DFT results

Calculations on Cs3H2F [I4/mmm] with PET-MAD-S 1.6 (machine-learned potential) yield an elastic constant C44 of 5.06 GPa, a Poisson's ratio (Voigt–Reuss–Hill average) of 0.221, an isotropic aggregate V_P of 2.476 km/s, a transverse acoustic velocity v_T in polycrystalline form of 1.482 km/s and a Debye temperature derived from elastic moduli of 157.0 K.